GGA-PBEsol run on Hf3Zr3N in R-3, #148 finished: density = 10.03 g/cm³, states at Fermi level = 0.81 per eV per atom
r²SCAN run on LaNi2Si5 in P4mm, #99 finished: shear modulus = 72 GPa, Young's modulus = 182 GPa